Calculated properties

At the r2SCAN meta-GGA level, Cr3K2S6 [C2/m] shows an incompressibility of 50 GPa.
At the r2SCAN+rVV10 level, Pb2MoO8S [I-4] shows an incompressibility of 86 GPa.
According to r2SCAN+rVV10, ScBiBa2O6 [Fm-3m] has an incompressibility of 143 GPa.
At the DFT (PBEsol) level, HfScN2 [P4/mmm] shows an incompressibility of 253 GPa.
According to r2SCAN meta-GGA, Mn5FeCr6N12 [P4/mmm] has an incompressibility of 240 GPa.
At the r2SCAN meta-GGA level, GaIr4Sc5 [Cmmm] shows an incompressibility of 157 GPa.
According to r2SCAN meta-GGA, Pt2Co [C2/m] has an incompressibility of 236 GPa.
At the r2SCAN meta-GGA level, CsTi2OTe2 [P4/mmm] shows an incompressibility of 44 GPa.
At the r2SCAN+rVV10 level, NaSb2Te2 [R-3m] shows an incompressibility of 37 GPa.
At the r2SCAN meta-GGA level, Ta2TbSmNd4N8 [C2/m] shows an incompressibility of 187 GPa.
At the r2SCAN meta-GGA level, Be2PoTe [Pna21] shows an incompressibility of 55 GPa.
At the r2SCAN+rVV10 level, AlCu3 [Pmmn] shows an incompressibility of 157 GPa.
At the r2SCAN meta-GGA level, Ti5C4O2 [C2/m] shows an incompressibility of 226 GPa.
According to r2SCAN+rVV10, barium manganese arsenide [I4/mmm] has an incompressibility of 53 GPa.
According to r2SCAN meta-GGA, SnSc2Y2SiO [C2/m] has an incompressibility of 92 GPa.
According to r2SCAN meta-GGA, KSnO(AsO4) [Pna21] has an incompressibility of 71 GPa.